Computed values

At the DD-PBE0 on HSE06 geometries level, Ta on Sn's site next to Zn on Sn's site in rutile SnO2 (space group P42/mnm) (charge +1, spin 1, about C1 symmetry, nucleus: Sn with 6 O at 2.01 to 2.15 Å, 2.15 Å from the atom with the most spin, mean of 2 alike) (remark: the isotropic part lacks core polarization) shows an isotropic ¹¹⁹Sn hyperfine coupling a of 68.8 MHz and an axial ¹¹⁹Sn hyperfine coupling b (A∥ = a + 2b) of 2.89 MHz.